DFT results

With harmonic transition-state theory on RPBE//rev-vdW-DF2, we obtain for the reaction TaCl5* → TaCl4* + Cl* on Al-terminated Al3Ta(110) precovered with 3.6 CH3CH(CH2)CH3 per nm² (1.4 nm² cell) (remark: the layer rearranges into a higher form than its reference, and a lower one may exist; may be too fast, as any rise to the separated fragments isn't counted) a log10 of the reactive uptake coefficient at 300 °C, excluding site blocking by the layer of -32.6.
With rev-vdW-DF2, we obtain for the reaction Ni(CH2CHCH2)(Cp)* → Ni(CH2CHCH)(Cp)* + H* on Si-terminated NiSi2(111) precovered with 2.6 N(CH3)2 per nm² (supercell area of 1.15 nm²) (remark: this method missed its lab check on clean surfaces' barriers; it binds differently on the clean surface) a change in apparent activation energy relative to the clean surface, both measured from the gas phase of 0.55 eV.
Calculations on an O atom (bonded to 1 In and 3 Zn; 3.12 Å from the defect) at an O vacancy holding two H (charge +2; as one H on metal and a hydroxyl; the missing O was bonded to 2 In and 2 Zn; nearest metals Zn at 1.9 Å, In at 2.2 Å, In at 2.5 Å, Zn at 2.6 Å and Ga at 3.3 Å) in amorphous In-Ga-Zn oxide (In:Ga:Zn = 1:1:2) with HSE06 on r2SCAN geometries (remark: such values missed their lab check; a learned potential made the glass) yield an electric quadrupole coupling constant C_Q of the O-17 nucleus of -1.10 MHz.
Calculations on the TS of the protolysis BBr2OH(g) + H2O(g) → BBr(OH)2(g) + HBr(g) (S = 0 pathway) with ωB97X-D3(BJ) yield a H-Br distance (forming bond) of 1.80 Å and a forming-bond H-Br Mayer BO of 0.44.
With r2SCAN with HSE06 band edges, we obtain for interstitial Cl in InAlP2 [P-4m2] (remark: a lower state may be missing) a maximum stable charge state of 1 e and a lowest charge state that is stable of -1 e.
Calculations on S on O's site in beta-Ga2O3 [C2/m] (charge +3, spin 1/2, on the O site with 3 Ga at a mean 1.91 Å, about C1 symmetry, nucleus: O with 1 S at 1.58 Å and 1 Ga at 2.02 Å, 1.58 Å from the atom with the most spin) with r2SCAN on HSE06 geometries (remark: this charge is never the stable one; in a test radical the isotropic part was over 25% off the all-electron value) yield an isotropic hyperfine parameter a for ¹⁷O of -24.9 MHz and an electron–nuclear dipolar coupling constant T for ¹⁷O (A∥ = A_iso + 2T) of -28.9 MHz.
Calculations on a Zn atom (with a share of the trapped electrons; neighbours O at 1.93, 2.04 and 2.06 Å; nearest metal Ga at 2.53 Å; 1.64 Å from the defect) at an O vacancy (charge 0; the missing O was bonded to 1 Ga and 3 Zn; nearest metals Ga at 1.6 Å, Zn at 1.6 Å, Zn at 2.1 Å, Zn at 2.4 Å and Ga at 3.4 Å) in amorphous mixed oxide of indium, gallium and zinc in the atomic proportions 1:3:6 with DFT (r2SCAN) (remark: not checked against measurements; a learned potential made the glass; with the core hole its sign may differ) yield a Zn 1s XPS binding energy shift (initial-state approximation) referenced to the mean of all Zn sites in the defect-free film of 0.71 eV and a Zn 1s BE shift (initial state only, same atom, defective minus pristine) of 0.68 eV.
With harmonic transition-state theory on rev-vdW-DF2, we obtain for the reaction Si2H6* → 2 SiH3* on Si-terminated tetragonal MoSi2(112) precovered with 5.6 I per nm² (1.24 nm² cell) (remark: this method missed its lab check on clean surfaces' barriers; the barrier may be far too high, as the path may not begin at the reactant's lowest pose; the surface itself rearranges; the layer rearranges into a higher form than its reference, and a lower one may exist; the search may have missed a lower arrangement of the layer) a log10 of the reactive uptake coefficient at 300 °C, excluding site blocking by the layer of -16.5.